{"formula": "Ca5Sn2As6", "sg": "Pbam", "case": "As on Sn's site", "xc": "r2SCAN+rVV10 with HSE06 band edges", "no. of unpaired electrons for defect charge +1": 0.00, "no. of unpaired electrons for defect charge 0": 1, "no. of unpaired electrons for defect charge -1": 0.00}
{"formula": "URuSb2", "sg": "P4/nmm", "case": "(100) surface, ending in URuSb2 over URuSb2", "xc": "r²SCAN", "displacement of surface uranium atoms away from the middle of the slab [Å]": -0.12, "displacement of surface ruthenium atoms away from the middle of the slab [Å]": -0.29}
{"formula": "perovskite ScYO₃", "case": "(001) facet, terminated by 2 O, with O beneath, from the bulk band edges", "xc": "HSE06", "electron affinity (EA) [eV]": 0.42}
{"formula": "norsethite BaMgC₂O₆", "sg": "R3̄c", "case": "Oᵢ defect", "xc": "HSE06", "remark": "further charges may be stable", "charge-state transition level (0/-2) referenced to the VBM [eV]": 2.61, "charge-state transition level (0/-2) under the CBM [eV]": 3.67}
{"formula": "MgSc₂O", "sg": "R3̄m", "case": "(0001) facet, Mg-terminated, with Sc beneath", "xc": "r²SCAN", "work function [eV]": 3.84}
{"formula": "Tb4N2Se3", "sg": "C2/m", "case": "(001) surface, ending in half a plane of Se over Tb, from the bulk band edges", "xc": "HSE06", "remark": "4f levels left out", "electron affinity (EA) [eV]": 3.63}
{"formula": "K₂CsSb", "sg": "Fm3̄m", "case": "Ba_K defect, Δμ at the growth limit of lowest defect ΔHf", "xc": "r2SCAN+rVV10 with HSE06 band edges", "energy of defect formation with the Fermi level at the gap centre [eV]": 0.09}
{"formula": "Sr₃BN₃", "sg": "P4/mmm", "case": "Li_Sr defect, site multiplicity 2, Wyckoff letter h, frac. coords 0.5 0.5 0.29", "xc": "r2SCAN with HSE06 band edges", "remark": "further charges may be stable", "charge-state transition level (0/-1) referenced to the VBM [eV]": 0.18, "charge-state transition level (0/-1) under the CBM [eV]": 1.14}
{"formula": "MgO", "case": "diffusion of the Cl_O-V_O complex, q=+3", "xc": "r²SCAN", "3D migration barrier [eV]": 2.17, "highest transition state energy for dopant hopping [eV]": 2.17}
{"formula": "Al₂SbAs", "sg": "P4̄m2", "case": "(001) facet, terminated by a half layer of Al, with As beneath, from the bulk band edges", "xc": "r2SCAN+rVV10", "valence band maximum below the vacuum level [eV]": 5.35}
{"formula": "CsErZnSe3", "sg": "Cmcm", "case": "Li on Zn's site", "xc": "r2SCAN+rVV10 with HSE06 band edges", "remark": "further charges may be stable; 4f levels left out", "charge-state transition level (0/-1) referenced to the VBM [eV]": 0.21, "charge-state transition level (0/-1) under the CBM [eV]": 2.84}
{"formula": "KLaFeC₆N₆", "sg": "P3̄1c", "case": "(101̄1) facet, terminated by a half layer of FeN₂, with K beneath", "xc": "r²SCAN", "depth of empty surface states below the conduction band minimum [eV]": 2.71, "mean of the two principal surface stresses (tension positive) [N/m]": 0.2}
{"formula": "In₂SrS₄", "sg": "Fddd", "case": "V_Sr defect, 8b site (0.12, 0.12, 0.62)", "xc": "HSE06", "remark": "further charges may be stable", "charge-state transition level (+2/0) referenced to the VBM [eV]": 0.79, "charge-state transition level (+2/0) under the CBM [eV]": 2.42, "charge-state transition level (0/-2) referenced to the VBM [eV]": 1.24, "charge-state transition level (0/-2) under the CBM [eV]": 1.98}
{"formula": "MgCaGe", "sg": "Pnma", "case": "Co_Mg defect, Δμ at the growth limit of lowest defect ΔHf", "xc": "r2SCAN with HSE06 band edges", "remark": "further charges may be stable", "formation energy at the VBM for charge state -1 [eV]": 1.04}
{"formula": "PrCsS₂", "sg": "R3̄m", "case": "P_S defect", "xc": "r2SCAN+rVV10 with HSE06 band edges", "remark": "further charges may be stable; 4f levels left out", "charge-state transition level (+3/0) referenced to the VBM [eV]": 0.87, "charge-state transition level (+3/0) under the CBM [eV]": 2.14, "charge-state transition level (0/-1) referenced to the VBM [eV]": 1.40, "charge-state transition level (0/-1) under the CBM [eV]": 1.60}
{"formula": "In₂ZnRh₄Y", "sg": "P4/mmm", "case": "(001) facet, terminated by a half layer of ZnIn, with 2 Rh beneath", "xc": "r²SCAN", "work function [eV]": 4.15}